Calculated properties

Q: What does HSE06 give for C12H6O3 in C2/c?
A: The theoretical smallest direct band-gap energy E_g,dir is 3.93 eV and the theoretical E_g^SOC is 3.93 eV.

Q: What does HSE06 give for C13H13BrN2O2 in P21?
A: The theoretical smallest direct band-gap energy E_g,dir is 4.81 eV and the theoretical E_g^SOC is 4.68 eV.

Q: What does HSE06 give for AgInF5 in Immm?
A: The theoretical smallest direct band-gap energy E_g,dir is 2.67 eV.

Q: What does HSE06 give for YBiO2F2 in P-4m2?
A: The theoretical smallest direct band-gap energy E_g,dir is 4.40 eV, the theoretical E_g^SOC is 2.70 eV and the theoretical E_g^dir (with SOC) is 3.84 eV.

Task: estimate the r2SCAN result for S1 Sc2 Se2 in C2/m.
Answer: theoretical smallest direct band-gap energy E_g,dir 1.78 eV

Q: What does HSE06 give for F6 Rb1 Sr1 Ti1 in Imma?
A: The theoretical smallest direct band-gap energy E_g,dir is 3.29 eV.

Task: estimate the HSE06 result for As1 Cd1 O6 Sb1 in P-31c.
Answer: theoretical smallest direct band-gap energy E_g,dir 3.86 eV, theoretical E_g^SOC 3.75 eV and theoretical E_g^dir (with SOC) 3.85 eV

Task: estimate the HSE06 result for Br2 Cl2 Pa1 in Cmmm.
Answer: theoretical smallest direct band-gap energy E_g,dir 2.77 eV

Q: What does HSE06 give for I6 In2 Pr1 Tl1 in R3 (remark: 4f levels left out)?
A: The theoretical smallest direct band-gap energy E_g,dir is 3.04 eV, the theoretical E_g^SOC is 2.77 eV and the theoretical E_g^dir (with SOC) is 2.94 eV.

Task: estimate the HSE06 result for Heusler Ru2TaAl in Fm-3m.
Answer: theoretical smallest direct band-gap energy E_g,dir 0.91 eV, theoretical E_g^SOC 0.40 eV and theoretical E_g^dir (with SOC) 0.75 eV

Q: What does HSE06 give for orthorhombic Al2W3O12?
A: The theoretical smallest direct band-gap energy E_g,dir is 6.18 eV, the theoretical E_g^SOC is 6.08 eV and the theoretical E_g^dir (with SOC) is 6.12 eV.

Task: estimate the HSE06 result for Ag1 Lu1 O1 Te1 in P4/nmm.
Answer: theoretical smallest direct band-gap energy E_g,dir 1.94 eV, theoretical E_g^SOC 1.65 eV and theoretical E_g^dir (with SOC) 1.65 eV